Calculated properties

PET-OMat-S (machine-learned potential) gives HgPbSTe (R3m) a softest optical mode frequency at q = 0 (negative if unstable) of 11.62 1/cm. LDA gives a sheet of iron selenide (FeSe) (remark: doubtful) a softest optical mode frequency at q = 0 (negative if unstable) of 149.4 1/cm. PBE gives CuAg<sub>2</sub>TeS<sub>3</sub>I (Cm) a softest optical mode frequency at q = 0 (negative if unstable) of 26.48 1/cm. SevenNet-l3i5+D3(BJ) (machine-learned potential) predicts that ordered HfSn<sub>0.5</sub>Si<sub>0.5</sub>O<sub>4</sub> (I-4m2) has a softest optical mode frequency at q = 0 (negative if unstable) of 69.78 1/cm. PBEsol predicts that ordered In<sub>0.5</sub>Ga<sub>0.5</sub>P (P3m1) has a softest optical mode frequency at q = 0 (negative if unstable) of 44.96 1/cm. PET-MAD-S 1.6 (machine-learned potential) predicts that PbAl<sub>2</sub> intermetallic (Immm) has a softest optical mode frequency at q = 0 (negative if unstable) of 45.07 1/cm. MACE-MPA-0 (machine-learned potential) predicts that CoNiSi<sub>2</sub>Bi<sub>2</sub> (R3m) has a softest optical mode frequency at q = 0 (negative if unstable) of 47.14 1/cm. PET-OMat-S+D3(BJ) (machine-learned potential) gives strontium gallium vanadium oxide (Sr<sub>2</sub>GaVO<sub>6</sub>) (Fm-3m) a softest optical mode frequency at q = 0 (negative if unstable) of -59.54 1/cm.